Computed values

r2SCAN+U predicts that Sr3Ni2O6 (R-3c) (temperature: 300) has a share of the heat-carrying phonons' scattering that is by four-phonon collisions at 300 K by the Boltzmann equation in r2SCAN+U of 4.8 % and a free path beyond which half of the heat is carried at 300 K by the Boltzmann equation in r2SCAN+U of 35.9 nm.
r2SCAN+U gives CuHg₃O₄ (P4̄) (temperature: 300) a share of the heat-carrying phonons' scattering that is by four-phonon collisions at 300 K by the Boltzmann equation in r2SCAN+U of 13.0 % and a free path beyond which half of the heat is carried at 300 K by the Boltzmann equation in r2SCAN+U of 12.4 nm.
r2SCAN+U gives Tl₂V₃O₇ (P31c) (temperature: 300) a share of the heat-carrying phonons' scattering that is by four-phonon collisions at 300 K by the Boltzmann equation in r2SCAN+U of 19.6 % and a free path beyond which half of the heat is carried at 300 K by the Boltzmann equation in r2SCAN+U of 1.4 nm.
r2SCAN+U predicts that MoBO₃ (R3̄c) (temperature: 300) has a share of the heat-carrying phonons' scattering that is by four-phonon collisions at 300 K by the Boltzmann equation in r2SCAN+U of 3.2 % and a free path beyond which half of the heat is carried at 300 K by the Boltzmann equation in r2SCAN+U of 94.6 nm.
r2SCAN+U predicts that Rb₂Ni₃SbO₈ (P1̄) (temperature: 300) has a share of the heat-carrying phonons' scattering that is by four-phonon collisions at 300 K by the Boltzmann equation in r2SCAN+U of 6.0 % and a free path beyond which half of the heat is carried at 300 K by the Boltzmann equation in r2SCAN+U of 12.7 nm.
r2SCAN+U gives Mg₁₅NiO₁₆ (R3̄m) (temperature: 300) a share of the heat-carrying phonons' scattering that is by four-phonon collisions at 300 K by the Boltzmann equation in r2SCAN+U of 9.9 %, a free path beyond which half of the heat is carried at 300 K by the Boltzmann equation in r2SCAN+U of 22.3 nm and a rise in the lattice thermal conductivity in r2SCAN+U at 300 K with one isotope of each element of 12.5 %.
r2SCAN+U predicts that ZnNi₃O₂(SeO₃)₂ (R3̄m) (temperature: 300) has a share of the heat-carrying phonons' scattering that is by four-phonon collisions at 300 K by the Boltzmann equation in r2SCAN+U of 4.2 % and a free path beyond which half of the heat is carried at 300 K by the Boltzmann equation in r2SCAN+U of 47.4 nm.
r2SCAN+U predicts that CsNiO₂ (C2/m) (temperature: 300) has a share of the heat-carrying phonons' scattering that is by four-phonon collisions at 300 K by the Boltzmann equation in r2SCAN+U of 20.0 % and a free path beyond which half of the heat is carried at 300 K by the Boltzmann equation in r2SCAN+U of 8.5 nm.
r2SCAN+U gives NiTa₂O₆ (P4₂/mnm) (temperature: 300) a share of the heat-carrying phonons' scattering that is by four-phonon collisions at 300 K by the Boltzmann equation in r2SCAN+U of 14.0 % and a free path beyond which half of the heat is carried at 300 K by the Boltzmann equation in r2SCAN+U of 16.7 nm.
r2SCAN+U gives WBO₃ (R3̄c) (temperature: 300) a share of the heat-carrying phonons' scattering that is by four-phonon collisions at 300 K by the Boltzmann equation in r2SCAN+U of 3.0 % and a free path beyond which half of the heat is carried at 300 K by the Boltzmann equation in r2SCAN+U of 94.0 nm.
r2SCAN+U gives BiNiO3 (Pnma) (temperature: 300) a share of the heat-carrying phonons' scattering that is by four-phonon collisions at 300 K by the Boltzmann equation in r2SCAN+U of 6.3 % and a free path beyond which half of the heat is carried at 300 K by the Boltzmann equation in r2SCAN+U of 49.3 nm.
r2SCAN+U gives SrHfV₂O₈ (P2₁/c) a share of the heat-carrying phonons' scattering that is by four-phonon collisions at 300 K by the Boltzmann equation in r2SCAN+U of 7.6 %.
r2SCAN+U predicts that Cu3WO6 (Pa-3) (temperature: 300) has a share of the heat-carrying phonons' scattering that is by four-phonon collisions at 300 K by the Boltzmann equation in r2SCAN+U of 21.2 % and a free path beyond which half of the heat is carried at 300 K by the Boltzmann equation in r2SCAN+U of 35.1 nm.
r2SCAN+U predicts that Mg₈Ni₅O₁₄ (P1̄) (temperature: 300) has a share of the heat-carrying phonons' scattering that is by four-phonon collisions at 300 K by the Boltzmann equation in r2SCAN+U of 3.3 % and a free path beyond which half of the heat is carried at 300 K by the Boltzmann equation in r2SCAN+U of 62.9 nm.
r2SCAN+U gives Lu₅Mo₂O₁₂ (C2) (temperature: 300) a share of the heat-carrying phonons' scattering that is by four-phonon collisions at 300 K by the Boltzmann equation in r2SCAN+U of 4.5 % and a free path beyond which half of the heat is carried at 300 K by the Boltzmann equation in r2SCAN+U of 41.4 nm.
r2SCAN+U gives ordered Cs₀.₅Li₀.₅VSi₂O₆ (C2/m) (temperature: 300) a share of the heat-carrying phonons' scattering that is by four-phonon collisions at 300 K by the Boltzmann equation in r2SCAN+U of 8.9 % and a free path beyond which half of the heat is carried at 300 K by the Boltzmann equation in r2SCAN+U of 15.4 nm.
r2SCAN+U gives Pt2TiO6 (C2/m) a share of the heat-carrying phonons' scattering that is by four-phonon collisions at 300 K by the Boltzmann equation in r2SCAN+U of 5.9 %.
r2SCAN+U predicts that V₃(BO₃)₂ (Pnnm) (temperature: 300) has a share of the heat-carrying phonons' scattering that is by four-phonon collisions at 300 K by the Boltzmann equation in r2SCAN+U of 4.1 % and a free path beyond which half of the heat is carried at 300 K by the Boltzmann equation in r2SCAN+U of 67.9 nm.
r2SCAN+U gives CaCo₅O₁₀ (C2/c) (temperature: 300) a share of the heat-carrying phonons' scattering that is by four-phonon collisions at 300 K by the Boltzmann equation in r2SCAN+U of 4.0 % and a free path beyond which half of the heat is carried at 300 K by the Boltzmann equation in r2SCAN+U of 38.5 nm.
r2SCAN+U predicts that Ti₅V₂O₁₃ (P1̄) (temperature: 300) has a share of the heat-carrying phonons' scattering that is by four-phonon collisions at 300 K by the Boltzmann equation in r2SCAN+U of 6.9 % and a free path beyond which half of the heat is carried at 300 K by the Boltzmann equation in r2SCAN+U of 35.8 nm.
r2SCAN+U predicts that delafossite AgFeO₂ (R3̄m) (temperature: 300) has a share of the heat-carrying phonons' scattering that is by four-phonon collisions at 300 K by the Boltzmann equation in r2SCAN+U of 17.0 % and a free path beyond which half of the heat is carried at 300 K by the Boltzmann equation in r2SCAN+U of 49.9 nm.
r2SCAN+U predicts that CmVO₄ (P2₁/c) (temperature: 300) has a share of the heat-carrying phonons' scattering that is by four-phonon collisions at 300 K by the Boltzmann equation in r2SCAN+U of 9.4 % and a free path beyond which half of the heat is carried at 300 K by the Boltzmann equation in r2SCAN+U of 13.2 nm.
r2SCAN+U gives LiFeInWO₆ (P1) (temperature: 300) a share of the heat-carrying phonons' scattering that is by four-phonon collisions at 300 K by the Boltzmann equation in r2SCAN+U of 4.7 % and a free path beyond which half of the heat is carried at 300 K by the Boltzmann equation in r2SCAN+U of 32.3 nm.
r2SCAN+U predicts that Cs₃NiO₂(O₂) (P1̄) (temperature: 300) has a share of the heat-carrying phonons' scattering that is by four-phonon collisions at 300 K by the Boltzmann equation in r2SCAN+U of 16.1 % and a free path beyond which half of the heat is carried at 300 K by the Boltzmann equation in r2SCAN+U of 6.9 nm.